* Sn2Hf3 (No. 127): hybrid DFT (HSE06) formation energy per atom -0.39 eV atom⁻¹